Simulation summary

compound, symmetry, method, remark, highest phonon wavenumber at q = 0 (without LO–TO splitting) [cm-1]
cubic NbRuAs, #216, PET-MAD-S 1.6 (machine-learned potential), without LO-TO splitting, 239